Computed values

cubic CdSiF6 (Fm-3m, cubic) (external pressure of 16 GPa) was studied in WC, where its mean atomic volume equals 13.2 Å^3/atom.
orthorhombic RuIn2 (Fddd, orthorhombic) (external pressure of 3 GPa) was studied in LDA, where its mean atomic volume equals 17.2 Å^3/atom.
Within PET-OMAD-S (machine-learned potential), cubic AlB3N4 (P-43m, cubic) (-1.5% [111] uniaxial strain) is found to have a mean atomic volume of 6.9 Å^3/atom.
Within r2SCAN, hexagonal SrRhP (P-6m2, hexagonal) is found to have a mean atomic volume of 21.5 Å^3/atom.
orthorhombic Y6Zn3AlGa2 (Immm, orthorhombic) (+2.4% [001] uniaxial strain) was studied in r2SCAN, where its mean atomic volume equals 23.1 Å^3/atom.
Within PET-MAD-S 1.6 (machine-learned potential), rhombohedral RbRhTe2 (R-3m, rhombohedral) is found to have a mean atomic volume of 29.3 Å^3/atom.
rhombohedral Ca2AuZn3 (R-3m, rhombohedral) was studied in r2SCAN, where its mean atomic volume equals 19.7 Å^3/atom.
Within r²SCAN+D3(BJ), triclinic BiSbS2Br2 (P-1, triclinic) is found to have a mean atomic volume of 27.7 Å^3/atom.